Computed values

Task: estimate the PET-MAD-S 1.6 (machine-learned potential) result for hexagonal TaNb2V3N6 in No. 174.
Answer: polycrystalline shear modulus in the Voigt-Reuss-Hill approximation 187.2 GPa, Young's modulus (Voigt–Reuss–Hill average) 465.6 GPa, second-order elastic constant C11 543.7 GPa, second-order elastic constant C12 216.4 GPa, second-order elastic constant C13 138.2 GPa and second-order elastic constant C33 650.7 GPa

Task: estimate the MACE-MPA-0 (machine-learned potential) result for orthorhombic Cd2Ag2AsPO8 in No. 38.
Answer: polycrystalline shear modulus in the Voigt-Reuss-Hill approximation 22.98 GPa, Young's modulus (Voigt–Reuss–Hill average) 63.46 GPa, frequency of the highest optical mode at Γ in the computed cell 936.0 cm⁻¹ and excess enthalpy over a mechanical mixture of Cmcm CdAgPO4 and Cmcm CdAgAsO4 2.957 meV/atom

Task: estimate the GFN1-xTB (tight binding) result for cubic Al3InP4 in No. 215.
Answer: polycrystalline shear modulus in the Voigt-Reuss-Hill approximation 30.55 GPa, Young's modulus (Voigt–Reuss–Hill average) 80.04 GPa, excess enthalpy over a mechanical mixture of F-43m InP and F-43m AlP -132.3 meV/atom, ν (Hill average) 0.310, Vickers hardness predicted by an empirical model 4.613 GPa and polycrystalline longitudinal sound velocity 6.154 km/s

Q: What does EAM (force field) give for rhombohedral Pt2Cu3 in No. 166?
A: The polycrystalline shear modulus in the Voigt-Reuss-Hill approximation is 44.56 GPa, the Young's modulus (Voigt–Reuss–Hill average) is 122.0 GPa, the second-order elastic constant C11 is 230.5 GPa, the second-order elastic constant C12 is 128.2 GPa, the second-order elastic constant C13 is 107.4 GPa and the second-order elastic constant C33 is 257.3 GPa.